Calculated properties

## non-crystalline InGaZnO4 formed by cooling at 270 kelvin per picosecond, O atom (neighbours In at 2.06 Å (which has 4 O), In at 2.09 Å (6 O), Zn at 2.14 Å (5 O); 3.47 Å from the defect) at an O vacancy holding one H (charge 0; as H on metal; the missing O was bonded to 1 In, 1 Ga and 1 Zn; nearest metals Zn at 1.7 Å, In at 2.1 Å, Ga at 2.5 Å, Zn at 3.2 Å and Zn at 3.5 Å)
HSE06 on r²SCAN geometries results
remark: a learned potential made the glass; this form is never the stable one in HSE06
atomic s spin population ρs in the PAW sphere: 0.009 electrons
p-orbital spin population in the atom's PAW sphere: 0.119 electrons